Calculated properties

Ag4In (I4/m, no. 87) by PBEsol -> atomic volume 18 Å³/atom
ZnPdAu6 (I4/mmm, no. 139) by PET-MAD-S 1.6 (machine-learned potential) -> G_VRH 24.14 GPa, Young's modulus E in the Hill approximation 67.84 GPa, C11 141.2 GPa, C12 113.2 GPa, C13 106.8 GPa, C33 139.8 GPa
Sr2TiRuO6 (I4/m, no. 87), pressurized to 10 GPa by PBEsol -> atomic volume 11 Å³/atom
Cs4GaBr5 (I4, no. 79) by PET-OMat-S (machine-learned potential) (remark: without LO-TO splitting) -> highest phonon wavenumber at q = 0 (without LO–TO splitting) 125 1/cm
Y4O (Pm-3m, no. 221) by PBEsol -> enthalpy of formation -1.1 eV/atom
Ta2Ti3Ni (R-3m) by r2SCAN -> calculated density 9.658 g/cc, average nearest-neighbour interatomic distance 2.637 Å, a-axis length 5.333 Å, lattice constant c 11.81 Å, Ti-site bond length averaged over the 6 nearest neighbours 2.611 Å
Hf3TaN (Pm-3m, no. 221) by PBEsol (remark: without LO-TO splitting) -> highest phonon wavenumber at q = 0 (without LO–TO splitting) 543 1/cm
CdTlAsSe (R3m) by r2SCAN -> enthalpy of formation -0.3 eV/atom
Cs2RbIrCl6 (Fm-3m, no. 225) by HSE12 -> calculated min. direct gap 4.133 eV
Rb3AuCl2 (Immm) by PET-OMAD-S (machine-learned potential) -> G_VRH 7.15 GPa, Young's modulus E in the Hill approximation 18.15 GPa, ν_VRH 0.269, aggregate compressional wave velocity VP 2.399 km/s, vt (polycrystal) 1.349 km/s, Debye temperature from elastic wave velocities 134.2 K
ScMnAsO (P4/nmm) by PBEsol (remark: without LO-TO splitting) -> highest phonon wavenumber at q = 0 (without LO–TO splitting) 556 1/cm
Mg4SnS5 (Immm, no. 71) by r2SCAN -> calculated density 3.253 g/cc, average nearest-neighbour interatomic distance 2.608 Å, a-axis length 3.738 Å, b-axis lattice constant 5.420 Å, lattice constant c 18.96 Å, S-site bond length averaged over the 6 nearest neighbours 2.680 Å
Li6InSn (P-6m2) by optB88-vdW (remark: doubtful: it includes the strain energy of another functional's geometry) -> enthalpy of formation -0.3 eV/atom
Al2BP3 (Imm2, no. 44) by LDA -> atomic volume 17 Å³/atom
ordered In0.75Ga0.25P0.75Sb0.25 (R3m, no. 160), lattice fixed to that of In3GaAs3Sb by PBEsol -> lowest ω_opt(Γ) (< 0 if imaginary) 40.19 1/cm
TaNi2Si2 (I4/mmm, no. 139) by PBEsol -> bulk modulus B 218 GPa